Calculated properties

| Formula | Symmetry | System | Method | Remark | Result | measured |
|---|---|---|---|---|---|---|
| Li2HgSnTe4 | I-42m | - | DFT (PBEsol) | doubtful | average κ_L at room temperature 1.336 W/(m·K); phonon thermal conductivity κ_ph in the plane normal to c at room temperature 1.589 W/(m·K) | - |
| wulfenite (lead molybdate) | - | - | PET-OMat-S (machine-learned potential) | - | average κ_L at room temperature 0.878 W/(m·K); phonon thermal conductivity κ_ph in the plane normal to c at room temperature 0.923 W/(m·K); c-axis lattice thermal conductivity at room temperature 0.789 W/(m·K); direction-averaged lattice contribution to the thermal conductivity at room temperature with every element isotopically pure 0.881 W/(m·K) | thermal conductivity 1.5 W/(m K) (scheelite, single crystal, 298 K), thermal conductivity 1.5 W/(m K) (same along a and c), thermal conductivity 1.5 W/(m K) (along c) |
| AlPS4 | I-4 | - | DFT (r2SCAN) | doubtful: two programs disagree under PBEsol | average κ_L at room temperature 8.977 W/(m·K); phonon thermal conductivity κ_ph in the plane normal to c at room temperature 8.358 W/(m·K); c-axis lattice thermal conductivity at room temperature 10.22 W/(m·K); direction-averaged lattice contribution to the thermal conductivity at room temperature with every element isotopically pure 9.060 W/(m·K) | - |
| B4Sb3As | P-43m | - | PET-MAD-S 1.6 (machine-learned potential) | - | average κ_L at room temperature 161.1 W/(m·K); direction-averaged lattice contribution to the thermal conductivity at room temperature with every element isotopically pure 221.2 W/(m·K) | - |
| GaAl2N3 | Imm2 | pressurized to 3 GPa | PET-MAD-S 1.6 (machine-learned potential) | - | average κ_L at room temperature 116.3 W/(m·K); direction-averaged lattice contribution to the thermal conductivity at room temperature with every element isotopically pure 122.6 W/(m·K) | - |
| zinc-blende aluminum phosphide | F-43m | - | DFT (r2SCAN) | - | average κ_L at room temperature 109.2 W/(m·K); direction-averaged lattice contribution to the thermal conductivity at room temperature with every element isotopically pure 109.2 W/(m·K) | thermal conductivity 92 W/(m K) (sphalerite, 300 K) |
| Ca2BeN2 | I4/mmm | - | PET-MAD-S 1.6 (machine-learned potential) | - | average κ_L at room temperature 14.04 W/(m·K); phonon thermal conductivity κ_ph in the plane normal to c at room temperature 14.93 W/(m·K); c-axis lattice thermal conductivity at room temperature 12.26 W/(m·K); direction-averaged lattice contribution to the thermal conductivity at room temperature with every element isotopically pure 14.56 W/(m·K) | - |
| ordered Sc0.5Al0.5N | Pmmn | - | PET-OMAD-S (machine-learned potential) | - | average κ_L at room temperature 13.91 W/(m·K); direction-averaged lattice contribution to the thermal conductivity at room temperature with every element isotopically pure 13.91 W/(m·K) | - |